Computed values

Ta4FeP (space group #124) by DFT-r2SCAN → % change in a per 1% change in cell volume 0.34, percent c-axis strain at 1% volumetric strain 0.33
BaMgGe (space group #129) by DFT-r2SCAN → % change in a per 1% change in cell volume 0.28, percent c-axis strain at 1% volumetric strain 0.44
CoCrO4 (space group #63) by r2SCAN+U → % change in a per 1% change in cell volume 0.07, per cent change in b-axis length for a unit-cell volume change of 1 per cent 0.42, percent c-axis strain at 1% volumetric strain 0.51
Ga2GeSe (space group I-42d) by DFT-r2SCAN → % change in a per 1% change in cell volume 0.34, percent c-axis strain at 1% volumetric strain 0.32
BiSbS3 (space group #62) by r2SCAN+rVV10 → % change in a per 1% change in cell volume 0.62, per cent change in b-axis length for a unit-cell volume change of 1 per cent 0.12, percent c-axis strain at 1% volumetric strain 0.25
tetragonal WO3 (space group P4/ncc) by DFT-r2SCAN → % change in a per 1% change in cell volume 0.33, percent c-axis strain at 1% volumetric strain 0.33
Ca3SbAs (space group Pmmn) by r2SCAN+rVV10 → % change in a per 1% change in cell volume 0.22, per cent change in b-axis length for a unit-cell volume change of 1 per cent 0.42, percent c-axis strain at 1% volumetric strain 0.36
SiTeSe (space group #12) by r2SCAN+rVV10 → % change in a per 1% change in cell volume 0.47, per cent change in b-axis length for a unit-cell volume change of 1 per cent 0.08, percent c-axis strain at 1% volumetric strain 0.36
BaPd (space group #63) by DFT-r2SCAN → % change in a per 1% change in cell volume 0.30, per cent change in b-axis length for a unit-cell volume change of 1 per cent 0.43, percent c-axis strain at 1% volumetric strain 0.27
La3MnGaS7 (space group #173) by DFT-r2SCAN → % change in a per 1% change in cell volume 0.23, percent c-axis strain at 1% volumetric strain 0.54
In3GaSb4 (space group I-42m) by r2SCAN+rVV10 → % change in a per 1% change in cell volume 0.34, percent c-axis strain at 1% volumetric strain 0.33
SrB2S4 (space group #14) by DFT-r2SCAN → % change in a per 1% change in cell volume 0.35, per cent change in b-axis length for a unit-cell volume change of 1 per cent 0.22, percent c-axis strain at 1% volumetric strain 0.29
Ga2Te5 (space group #12) by r2SCAN+rVV10 → % change in a per 1% change in cell volume 0.54, per cent change in b-axis length for a unit-cell volume change of 1 per cent 0.08, percent c-axis strain at 1% volumetric strain 0.53
Mg2Si2AsP3 (space group #5) by DFT-r2SCAN → % change in a per 1% change in cell volume 0.45, per cent change in b-axis length for a unit-cell volume change of 1 per cent 0.24, percent c-axis strain at 1% volumetric strain 0.24
ZrIn3 (space group #139) by DFT-r2SCAN → % change in a per 1% change in cell volume 0.31, percent c-axis strain at 1% volumetric strain 0.38
La7Ni3 (space group #186) by DFT-r2SCAN → % change in a per 1% change in cell volume 0.31, percent c-axis strain at 1% volumetric strain 0.39
WMo (space group #65) by DFT-r2SCAN (remark: In frozen waves, with the same functional and other k-points, the mode nearest to the one at 152 cm⁻¹ lies at 140, so that frequency is doubtful) → % change in a per 1% change in cell volume 0.33, per cent change in b-axis length for a unit-cell volume change of 1 per cent 0.33, percent c-axis strain at 1% volumetric strain 0.34
TiVN2 (space group #123) by DFT-r2SCAN → % change in a per 1% change in cell volume 0.34, percent c-axis strain at 1% volumetric strain 0.32
SrIn3 (space group #194) by DFT-r2SCAN → % change in a per 1% change in cell volume 0.56, percent c-axis strain at 1% volumetric strain -0.12
Au3F8 (space group #14) by r2SCAN+rVV10 → % change in a per 1% change in cell volume 0.48, per cent change in b-axis length for a unit-cell volume change of 1 per cent 0.10, percent c-axis strain at 1% volumetric strain 0.38
MnFeB2 (space group #38) by DFT-r2SCAN → % change in a per 1% change in cell volume 0.28, per cent change in b-axis length for a unit-cell volume change of 1 per cent 0.38, percent c-axis strain at 1% volumetric strain 0.34
ZrCoGa (space group #189) by DFT-r2SCAN → % change in a per 1% change in cell volume 0.29, percent c-axis strain at 1% volumetric strain 0.43
Tb3Mn3Ga2Si (space group #189) by DFT-r2SCAN → % change in a per 1% change in cell volume 0.36, percent c-axis strain at 1% volumetric strain 0.29
TiPdGe (space group #189) by DFT-r2SCAN → % change in a per 1% change in cell volume 0.30, percent c-axis strain at 1% volumetric strain 0.40
wurtzite BAs (space group P63mc) by DFT-r2SCAN → % change in a per 1% change in cell volume 0.34, percent c-axis strain at 1% volumetric strain 0.33
IrPdB (space group #43) by DFT-r2SCAN → % change in a per 1% change in cell volume 0.36, per cent change in b-axis length for a unit-cell volume change of 1 per cent 0.33, percent c-axis strain at 1% volumetric strain 0.31
NiSeO4 (space group #63) by r2SCAN+U → % change in a per 1% change in cell volume 0.10, per cent change in b-axis length for a unit-cell volume change of 1 per cent 0.39, percent c-axis strain at 1% volumetric strain 0.51
Bi2O2S (space group #139) by DFT-r2SCAN → % change in a per 1% change in cell volume 0.27, percent c-axis strain at 1% volumetric strain 0.45
Ca3Cu2O4Br2 (space group I4/mmm) by r2SCAN+rVV10 → % change in a per 1% change in cell volume 0.06, percent c-axis strain at 1% volumetric strain 0.88
TeSe2 (space group R-3m) by r2SCAN+rVV10 → % change in a per 1% change in cell volume 0.19, percent c-axis strain at 1% volumetric strain 0.62
Na3Ca3InP4 (space group #186) by DFT-r2SCAN → % change in a per 1% change in cell volume 0.34, percent c-axis strain at 1% volumetric strain 0.32
Pt2Si3 (space group #194) by DFT-r2SCAN → % change in a per 1% change in cell volume 0.36, percent c-axis strain at 1% volumetric strain 0.27